First-principles data

Q: What does HSE give for tetragonal BiNiPtO6 in P42nm, No. 102?
A: The calculated least direct gap is 0.98 eV.

Task: estimate the HSE result for monoclinic Li3Mg2NpS6 in C2/m, No. 12.
Answer: calculated least direct gap 2.10 eV

Task: estimate the r²SCAN result for monoclinic Li2Nb3Cl9 in C2/m, No. 12.
Answer: calculated least direct gap 1.17 eV

Task: estimate the r²SCAN result for orthorhombic KRhSnO4 in Imma, No. 74.
Answer: calculated least direct gap 1.71 eV and calculated band gap with spin-orbit coupling 1.63 eV